First-principles data

[HSE] HgNaRb₂F₆ (space group I4/m): highest Hg on-site moment magnitude within atom-centered spheres = 0.37 μ_B, highest F on-site moment magnitude within atom-centered spheres = 0.17 μ_B
[r²SCAN] hP16-tungsten triboride: Bader partial charge averaged over W sites = 1.35 e, Bader partial charge averaged over B sites = -0.45 e
[r²SCAN+rVV10] C₂₀H₂₂N₂O₁₀ (space group P-1): energy separation ΔE to the next valence band = 0.00 eV
[r²SCAN] FeCeH₅ (space group Immm): cerium 5d occupation number per atom = 2.0, occupied Ce 5d band centre relative to E_F = -4.41 eV, cerium 4f occupation number per atom = 1.2, occupied Ce 4f band centre relative to E_F = -0.68 eV, iron 3d occupation number per atom = 7.0, occupied Fe 3d band centre relative to E_F = -1.55 eV
[r²SCAN+U] CoCd₂F₆ (space group P4₂/mnm): m_e* = 0.48 m_0
[r²SCAN] Sn₃GaPt₄Ca₂ (space group P-4m2): imaginary dielectric function ε_2 (interband only) at 0.5 eV = 89, imaginary dielectric function ε_2 (interband only) at 0.75 eV = 62, imaginary dielectric function ε_2 (interband only) at 1 eV = 35, imaginary dielectric function ε_2 (interband only) at 1.25 eV = 24, imaginary dielectric function ε_2 (interband only) at 1.5 eV = 18, imaginary dielectric function ε_2 (interband only) at 2 eV = 11
[r²SCAN+rVV10] Rb4NaCe3Se8 (space group R-3m): density of states at the Fermi energy = 0.93 per eV per atom
[r²SCAN] CoPt5P (space group P4/mmm): modulus of rigidity = 82.9 GPa, modulus of elasticity in tension = 223 GPa, Poisson's ratio (μ) = 0.34, D_calc = 17 g/cm3, bulk modulus (K) = 236 GPa, universal anisotropy = 0.61